Computed values

At the r2SCAN+SOC level, CrHfAs2 [P-3m1] shows a net magnetic moment μ of 0.00 μ_B/atom.
At the HSE06 level, Cd3In3P3Se2S [Cm] (at 1.5 GPa) shows a calculated smallest valence-to-conduction band gap at the same k-point of 1.530 eV.
According to PBEsol, CaPbTi2O6 [Pmm2] has a lowest Γ-point phonon frequency excluding acoustic modes (imaginary reported as negative) of 81.12 cm-1, a mean electronic dielectric constant ε_∞ of 5.650, an average κ_L at 300 K of 3.246 W/(m K), a κ_l,avg (300 K, no isotope scattering) of 3.253 W/(m K) and a directionally averaged long-wavelength refractive index of 2.377.
According to SevenNet-l3i5 (machine-learned potential), YScNi4Ga2 [P-6m2] has a compression modulus of 119 GPa.
At the HISS level, V4Au3 [P6/mmm] shows a V/N of 15.5 A^3/atom.
At the PET-OMAD-S (machine-learned potential) level, ordered ZrSi0.5Ge0.5O4 [I-4] shows a V/N of 10.1 A^3/atom.
At the LDA level, ordered Ta0.5Nb0.5Co3 [P4/mmm] shows a calculated bandgap of 0.00 eV.
According to PBEsol+DMFT, InGeCrF6 [P3] (lattice fixed to that of InSnCrF6) has a long-time d-shell moment in the paramagnet (maximum over sites) of 2.966 μB and a max. d-shell μ_inst of 3.047 μB.
At the HLE17 level, Al3PSb2 [Imm2] shows a calculated bandgap of 1.62 eV.
According to HSE06, SnGeSSe [R3m] has a calculated bandgap of 0.55 eV.
At the r²SCAN level, B3PAsSb [Cm] shows a calculated smallest valence-to-conduction band gap at the same k-point of 1.244 eV.
At the r2SCAN+rVV10 level, Y2NbVO8 [I-4m2] shows a m_e* of 1.46 m0.
According to vdW-DF3-opt1, RuPSe [P21/c] (remark: doubtful: it includes the strain energy of another functional's geometry) has a formation energy per atom of -0.50 eV atom⁻¹.
At the optB86b-vdW level, Ca2ScN3 [Immm] shows a V/N of 13.6 A^3/atom.
According to LDA, MnIr3Al2 [P-3m1] has an electronic DOS in a window of about ±0.4 eV centered on the Fermi energy of 0.362 states/eV per atom, a spin polarization ratio near the Fermi energy of 69.71 % and a highest spin magnetic moment among all atomic sites of 3.447 μB.
At the BEEF-vdW level, ordered GaAs0.5P0.25Sb0.25 [I-4] shows a V/N of 24.8 A^3/atom.